compound & space group & theory & remark & result \\
\hline
chromium vanadium telluride CrVTe$_4$ & P2/m & r2SCAN+rVV10 & - & size of the spin polarisation at Fermi level 71 % \\
Ti3Ta3Mn6Ge5Si & Amm2 & r²SCAN & - & size of the spin polarisation at Fermi level 3 %; lead of parallel spins over the best other order 53 meV per magnetic atom \\
yttrium zinc molybdenum oxide YZn$_2$MoO$_6$ & Pca2$_1$ & r²SCAN & the magnetic order is undecided & size of the spin polarisation at Fermi level 89 % \\
bismuth vanadium telluride Bi$_2$VTe$_5$ & P$\bar{1}$ & r2SCAN+rVV10 & the magnetic order is undecided & size of the spin polarisation at Fermi level 28 % \\
CaZr5C3 & P21/m & r²SCAN & the magnetic order is undecided & size of the spin polarisation at Fermi level 2 % \\
niobium vanadium sulfide NbVS$_3$ & P$\bar{3}$c1 & r2SCAN+rVV10 & - & size of the spin polarisation at Fermi level 68 % \\
cerium europium erbium nitride Ce$_3$EuErN$_5$ & P$\bar{1}$ & r²SCAN & 4f moments left out & size of the spin polarisation at Fermi level 79 %; lead of parallel spins over the best other order 4 meV per magnetic atom \\
Mn2Co4Ga & R-3m & r²SCAN & - & size of the spin polarisation at Fermi level 4 % \\
FeLuBC & Pmc2$_1$ & r²SCAN & - & size of the spin polarisation at Fermi level 25 %; lead of parallel spins over the best other order 33 meV per magnetic atom \\